When the reaction [C4H9S]* + LaCp3 → C5H5* + [C4H9S]La(C5H5)2* (LaCp3 = tris(cyclopentadienyl)lanthanum) at a full inhibitor layer of butanethiol (bound by BuSH + OH* → C4H9S* + H2O; 3.3 per nm²) on amorphous HfO2 with 6.7 OH per nm² (1.19 nm² cell, gas at 10 Pa) is calculated with transition-state theory on ωB97M-V//r2SCAN+rVV10 (remark: not checked against measurements; an unconfirmed saddle; in the adsorbed product the ligand only bridges to the surface; one patch of a glass that a learned potential made; with estimated vibrations), the log10 of the reverse rate constant in s⁻¹ (250 °C) is 7.1.